Calculated properties

We ran r²SCAN on Cr$_6$Pt (C2/m, No. 12) and found that its volume is 13.5 Å³/atom.

We ran r2SCAN+rVV10 on Zn2BeIn4Te9 (C2) and found that its volume is 32.2 Å³/atom.

We ran r2SCAN+U on BaLaV2O6 (P2) and found that its volume is 12.1 Å³/atom.

We ran r2SCAN+D4 on ZrAsSe (Immm, No. 71) and found that its volume is 20.5 Å³/atom.

When GeSi (R$\bar{3}$m, No. 166) is calculated with r2SCAN+rVV10, the volume is 21.2 Å³/atom.

When AuSnO3 (Cmmm) is calculated with r²SCAN, the volume is 13.2 Å³/atom.

When Bi$_3$AsTe$_3$ (P2$_1$/m, No. 11) is calculated with r2SCAN+D4, the volume is 32.7 Å³/atom.

When Ta$_4$Mn$_5$CoAl$_2$ (C2/m, No. 12) is calculated with r²SCAN, the volume is 14.2 Å³/atom.